Calculated properties

* Sc3Hf2AlRh6 [Immm, #71]: optB88-vdW (remark: doubtful: it includes the strain energy of another functional's geometry) ΔE_mix vs. Fm-3m ScHfRh2 and Fm-3m ScAlRh2 15.56 meV per atom